With r2SCAN+U fit to orders, we obtain for LaNiO2(OH) (Pmc21) (transition: Néel) a mean-field Néel temperature by the fit to orders of 301 K, a Curie-Weiss temperature by the fit to orders of -314 K, a magnon bandwidth by the fit to orders of 78 meV and a magnon speed by the fit to orders of 29.4 km/s.